DFT results

SbNbC₂, two-dimensional (2D) nanosheet, -2.4% uniaxial strain in its plane, at right angles to a shortest lattice vector by HSE06@PBE (remark: doubtful) -> E_vac − E_VBM 6.09 eV
YIn2N3 (Immm) by MACE-MPA-0 (machine-learned potential) -> formation energy per atom -0.43 eV per atom
CdSn3O4 (P3m1) by PBEsol -> electron effective mass 0.41 mₑ
CdSc₃C (Pm-3m, #221) by PET-MAD-S 1.6 (machine-learned potential) -> minimum optical phonon frequency ω_min at the Γ point (imaginary modes negative) 142.4 1/cm
ZrSiC₂ (P3m1, #156) by PET-OMat-S (machine-learned potential) -> minimum optical phonon frequency ω_min at the Γ point (imaginary modes negative) 47.50 1/cm
NbLaSe₆, two-dimensional (2D) nanosheet by LDA -> density of electronic states g(E) within roughly 0.2 eV on either side of the Fermi level 0.310 states/eV per atom
SnIr₂Li (Fm-3m, #225) by r2SCAN -> ρ 14.42 g cm⁻³, average nearest-neighbor distance 2.672 Å, lattice constant a 6.171 Å, avg. NN distance at the Ir site (8 neighbors) 2.672 Å
Al₂CuCo (P4/mmm, #123), at 2 GPa by PBE -> calculated energy band gap 0.00 eV
InAg (P4/mmm, #123), started as P4/mmm by r2SCAN -> density of electronic states g(E) within roughly 0.2 eV on either side of the Fermi level 0.319 states/eV per atom, average Fermi velocity 12.88 10⁵ m/s
AlGaAsSb (P3m1, #156) by LDA -> V/N 25.6 Å^3/atom
Pd₂IrCo₂Si₅ (P4mm, #99) by TPSS (remark: doubtful: it includes the strain energy of another functional's geometry) -> formation energy per atom -0.37 eV per atom
Cd₅ZnSe₅Te (Cm, #8) by PET-MAD-S 1.6 (machine-learned potential) -> minimum optical phonon frequency ω_min at the Γ point (imaginary modes negative) 31.92 1/cm
α-cesium lead triiodide, at 1 GPa by LDA -> calculated energy band gap 1.01 eV
layered MnLi₂O₃ (C2/m, #12), -1.5% biaxial strain in the (001) plane by LDA -> net spin moment 0.00 μB per atom
AlAuNa₂Cl₆ (P4/mmm, #123), on the lattice of Na2TlAlCl6 by PBE -> calculated energy band gap 0.00 eV
Mn₅Ge₃ (P6₃/mcm, #193), on the lattice of Mn5Si3 by WC -> net spin moment 1.54 μB per atom; vs experiment: unstrained Mn5Ge3 (hexagonal Mn5Si3 (D8_8) type, P63/mcm): saturation moment per atom 1.56 μB (earlier measurement)